{"compound": "NiVSi", "space_group": "F-43m, No. 216", "method": "DFT-PBE", "a-axis lattice constant [angstrom]": 5.490, "density [g/cc]": 5.530, "average nearest-neighbor distance [angstrom]": 2.377}
{"compound": "PtAgSn2", "space_group": "P-3m1", "system": "on the lattice of PtCuSn2", "method": "PBEsol+SOC", "DOS within ~0.2 eV of EF [states/eV per atom]": 0.413, "average vF [10⁵ m/s]": 8.144}
{"compound": "ordered Mg0.6Zn0.4Se", "space_group": "Immm, No. 71", "method": "DFT-PBEsol", "Hill-averaged shear modulus GH [GPa]": 37.59, "Young's modulus E in the Hill approximation [GPa]": 95.87, "Voigt-Reuss-Hill Poisson ratio ν_VRH": 0.275, "longitudinal sound speed in the polycrystalline material [km/s]": 4.877, "speed of sound (shear waves, polycrystal) [km/s]": 2.716}
{"compound": "ordered InP0.8As0.2", "space_group": "Imm2, No. 44", "method": "DFT-PBEsol", "remark": "doubtful: it includes the strain energy of another functional's geometry", "formation energy [eV per atom]": -0.2}